Simulation summary

Formula  System  Method  Remark  Result
S substituting for Al at the coincidence interface of NiAl(110) with Ta-terminated WC-type TaN(0001)  substituting on the most compressed Al site, one solute atom per 1.51 nm², matched at 13:20 surface cells, rotated by 16.1°, TaN strained by 1.5% and -0.6%  DFT (r2SCAN)  not checked against measurements; an idealized interface, with no sites tried inside the TaN  segregation energy from a substitutional site in bulk NiAl (negative if bound) -2.09 eV
*CH<sub>3</sub>NC(CH<sub>3</sub>)NCH<sub>2</sub> + *O → *CH<sub>3</sub>NC(CH<sub>3</sub>)NCH + *OH on Ni(111)  -  harmonic transition-state theory on optB88-vdW//rev-vdW-DF2  the same calculation in rev-vdW-DF2 missed its lab check on barriers  log10 of the forward rate constant in s⁻¹ (200 °C, per site at unit coverages) 0.8; log10 of the forward rate constant in s⁻¹ (300 °C, per site at unit coverages) 3.0; log10 of the forward rate constant in s⁻¹ (400 °C, per site at unit coverages) 4.6; log10 of the backward rate constant in s⁻¹ (300 °C, per site at unit coverages) 4.0